{"formula": "akimotoite (magnesium metasilicate)", "sg": "R-3", "case": "-1.5% strain applied along the [1-100] axis", "xc": "DFT (r2SCAN)", "static relative permittivity": 9.1, "expt.": "unstrained MgSiO3 (phase not stated): static permittivity = 6 (ceramic, at 1 MHz)"}
{"formula": "orthorhombic GeSSe", "sg": "Pmn21", "xc": "rev-vdW-DF2", "B0 [GPa]": 38}
{"formula": "face-centered cubic palladium", "case": "(111)-plane biaxial strain: +1.5%, cell clamped out of plane", "xc": "optB86b-vdW", "electronic density of states near the Fermi level (within about 0.2 eV) [states/eV per atom]": 2.325, "Fermi velocity averaged over the Fermi surface [10⁵ m/s]": 2.783, "direction-averaged Drude plasma frequency [eV]": 7.067, "Drude ħω_p (ab-plane component) [eV]": 6.971, "Drude ħω_p (c-axis component) [eV]": 7.253, "⟨ρλ⟩ (orientational average) [10⁻¹⁶ Ω m²]": 4.271, "expt.": "unstrained Pd (Fm-3m): plasma energy = 6.5 eV (crystalline, Drude fit), plasma energy = 5.5 eV"}
{"formula": "tetragonal SrMgZnGa2", "sg": "I-4m2", "xc": "DFT (r2SCAN)", "volume [Å³ per atom]": 21.9}